DFT results

Crystal, Space group, System, Theory, Remark, Result
tetragonal Mo5Pt4, I4/mmm, "neutral molybdenum monovacancy (V_Mo) (next to 6 Mo and 6 Pt), 27-atom cell", DFT-PBEsol, -, density of states within about 0.4 eV of the Fermi level 0.874 states/eV per atom
Sc2Ni6B, Fm-3m, -, DFT (LDA), "doubtful: the average over energy may be far from the value at the Fermi level itself, and can even change the other way", density of states within about 0.4 eV of the Fermi level 0.477 states/eV per atom
orthorhombic Sr2Pt4Ga3Bi, C222, "zinc-on-gallium substitution (Zn_Ga) (4-fold site), 1 in 9", DFT-HSE06, -, density of states within about 0.4 eV of the Fermi level 0.353 states/eV per atom
D022 Pd3In, -, "lithium-on-indium substitution (Li_In), 1 in 8", DFT-PBEsol, -, density of states within about 0.4 eV of the Fermi level 0.725 states/eV per atom
LaAg3Al2, P6/mmm, "Si substituting for Al, 1 in 12", DFT-HSE06, -, density of states within about 0.4 eV of the Fermi level 0.461 states/eV per atom
La6As2SbBi2P, C2/m, -, DFT-PBEsol, -, density of states within about 0.4 eV of the Fermi level 0.250 states/eV per atom; energy of mixing from La6As2SbBi3 and La6As2SbP3 in the C2/m structure 10.23 meV/atom
CaMg5Sc4, P4/mmm, -, DFT-HSE06, -, density of states within about 0.4 eV of the Fermi level 0.743 states/eV per atom
La3RhIn3Si2, P31m, -, TM, -, density of states within about 0.4 eV of the Fermi level 0.446 states/eV per atom